## gas-phase ion-pair formation e⁻ + Al(CH2Ph)Cl2 → Al(CH2Ph)Cl⁺ (rearranged) + Cl⁻ + e⁻
CCSD(T)//ωB97X-D3(BJ) results
remark: not checked against measurements
thermochemical onset at 0 K: 7.99 eV

## gas-phase dissociative electron attachment e⁻ + Te(NEt2)(OH) → Te(NEt2) + OH⁻
PBE0-D3(BJ)//ωB97X-D3(BJ) results
remark: not checked against measurements
thermochemical onset at 0 K: 1.03 eV

## the gas-phase dissociative ionization e⁻ + BMe2(tBu) → BMe2⁺ + tBu + 2 e⁻
CCSD(T)//ωB97X-D3(BJ) results
remark: not checked against measurements
thermochemical onset at 0 K: 10.11 eV

## gas-phase dissociative electron attachment e⁻ + CuCp(NH3) → CuCp⁻ + NH3
CCSD(T)//ωB97X-D3(BJ) results
remark: not checked against measurements; a structure keeps a stray imaginary mode
thermochemical onset at 0 K: 0.82 eV

## gas-phase dissociative ionization e⁻ + Mg(OH)(acac) → Mg(acac) + OH⁺ + 2 e⁻, acac: acetylacetonato
PBE0-D3(BJ)//ωB97X-D3(BJ) results
remark: not checked against measurements
thermochemical onset at 0 K: 17.61 eV

## the gas-phase dissociative ionization e⁻ + CuCp(OH) → CuCp⁺ + OH + 2 e⁻
CCSD(T)//ωB97X-D3(BJ) results
remark: not checked against measurements
thermochemical onset at 0 K: 10.48 eV

## the gas-phase dissociative electron attachment e⁻ + V(NtBu)I3 → VI3 + NtBu⁻
B2GP-PLYP-D3(BJ)//ωB97X-D3(BJ) results
remark: not checked against measurements; the double hybrid and the other functionals disagree; an electronic state is unsure
thermochemical onset at 0 K: 5.56 eV

## gas-phase DEA channel ZrCl4(OH2) + e⁻ → ZrCl4⁻ + H2O
CCSD(T)//ωB97X-D3(BJ) results
remark: not checked against measurements
thermochemical onset at 0 K: -0.95 eV

## gas-phase DI process e⁻ + Co(SiCl3)(CO) → 2e⁻ + Co(CO)⁺ + SiCl3
CCSD(T)//ωB97X-D3(BJ) results
remark: not checked against measurements
thermochemical onset at 0 K: 9.94 eV

## gas-phase dissociative ionization e⁻ + La(vinyl)3 → La(vinyl)2 + C2H3⁺ + 2 e⁻
B2GP-PLYP-D3(BJ)//ωB97X-D3(BJ) results
remark: not checked against measurements
thermochemical onset at 0 K: 11.93 eV

## gas-phase ion-pair formation e⁻ + Zr(NCO)(NMe2)3 → Zr(NCO)(NMe2)2⁻ + NMe2⁺ (rearranged) + e⁻
B2GP-PLYP-D3(BJ)//ωB97X-D3(BJ) results
remark: not checked against measurements
thermochemical onset at 0 K: 9.20 eV

## gas-phase ion-pair formation e⁻ + Y(NH2)(NMe2)2 → Y(NH2)(NMe2)⁺ + NMe2⁻ + e⁻
PBE0-D3(BJ)//ωB97X-D3(BJ) results
remark: not checked against measurements
thermochemical onset at 0 K: 8.31 eV

## e⁻ + MoF5(bis(trimethylsilyl)amide) → MoF5 + rearranged bis(trimethylsilyl)amide⁺ + 2 e⁻ in the gas phase, hmds: bis(trimethylsilyl)amido
PBE0-D3(BJ)//ωB97X-D3(BJ) results
remark: not checked against measurements
thermochemical onset at 0 K: 7.98 eV

## gas-phase ion-pair formation e⁻ + MoO2H(iPr-amd) → MoO2(iPr-amd)⁺ + H⁻ + e⁻, iPr-amd: N,N'-diisopropylacetamidinato
r2SCAN-D4//ωB97X-D3(BJ) results
remark: not checked against measurements
thermochemical onset at 0 K: 8.68 eV

## gas-phase dissociative ionization e⁻ + TeCl(OSiMe3) → Te(OSiMe3) + Cl⁺ + 2 e⁻
ωB97M-V//ωB97X-D3(BJ) results
remark: not checked against measurements
thermochemical onset at 0 K: 15.68 eV

## the gas-phase dissociative electron attachment e⁻ + Mg(EtCp)F → MgF + EtCp⁻
PBE0-D3(BJ)//ωB97X-D3(BJ) results
remark: not checked against measurements
thermochemical onset at 0 K: 1.72 eV